Computed values

DFT (r2SCAN) predicts that Mn2Ti3S8 (space group C2/m) has an avg. Bader vol. (Mn) of 11.4 Å^3, an avg. Bader vol. (Ti) of 8.9 Å^3 and an avg. Bader vol. (S) of 24.8 Å^3. DFT (r2SCAN) gives AuIrLa2Pd (space group P4/nmm) a nearest-neighbour La–Ir distance of 2.71 Å and a nearest-neighbour Pd–Au distance of 2.81 Å. DFT (r2SCAN) predicts that Se4Ti3 (space group C2/m) has a density of 5.41 g/cc. DFT (r2SCAN) gives Ti4InGaC2 (space group P-6m2) a Ti 3d partial density of states at the Fermi level per eV per Ti atom of 0.50, an In 5s partial density of states at the Fermi level per eV per In atom of 0.031, an In 5p partial density of states at the Fermi level per eV per In atom of 0.10, a Ga 4s partial density of states at the Fermi level per eV per Ga atom of 0.025, a Ga 4p partial density of states at the Fermi level per eV per Ga atom of 0.11 and a C 2p partial density of states at the Fermi level per eV per C atom of 0.021. r²SCAN+U predicts that CdFeO6Te (space group P4_2nm) has a nearest-neighbour Te–O distance of 1.91 Å, a nearest-neighbour Fe–O distance of 2.00 Å and a nearest-neighbour Cd–O distance of 2.19 Å. DFT (r2SCAN) predicts that Mg4PdPt5 (space group Pmmm) (remark: metallic, and in good metals electrons carry most of the heat) has a Pugh's ratio B/G of 2.43, a longitudinal wave velocity of 4.32 km/s, a transverse sound velocity of 2.22 km/s, an average acoustic velocity of 2.49 km/s, a Debye temperature T_D of 298 K and a κ_L,min of 0.79 W/(m K). DFT (r2SCAN) gives Fe2Rh6B (space group Fm-3m) a spontaneous magnetization of 0.90 T and a spin polarization at E_F of 32 %. DFT (r2SCAN) gives CZr3 (space group R-3m) an unscreened intraband plasma energy of 3.53 eV, a lowest plasmon excitation energy of 8.70 eV, a solar energy absorption of an opaque layer of 47 %, a T_lum (film thickness 10 nm) of 39 %, a width of the hyperbolic region of 0.00 eV and a mean imaginary part of the interband dielectric function from 800 to 2500 nm of 35.